Calculated properties

Task: estimate the PBEsol ΔSCF on r2SCAN+rVV10 geometries result for a Si atom (in C3H7Si; bonded to C, and to 4 W of the surface) of reacted Si(nPr)Cl3 (split into C3H7Si (on W) and 3 × Cl (on W)) on clean W(110) surface (coverage 0.88 per nm²) (remark: not checked against measurements; other products may be lower).
Answer: core-level Si 2p3/2 binding-energy shift (relative to Si bonded to C and 3 Cl in gaseous Si(nPr)Cl3, after adding the adsorbate-free surface's work function) -4.94 eV

Task: estimate the PBEsol ΔSCF on r2SCAN+rVV10 geometries result for a Si atom (in C3H9Si; bonded to 3 C, and to O of the surface) of the adsorbed product of the step O-H* + SiMe3Cl → O-SiMe3* + HCl on hydroxylated α-cristobalite SiO2(101) (single silanols, 4.9 OH/nm²) (coverage 0.61 per nm²) (remark: not checked against measurements; the product may have lower forms).
Answer: Si 2p3/2 BE shift referenced to Si attached to 3 C and one Cl in chlorotrimethylsilane vapor -0.53 eV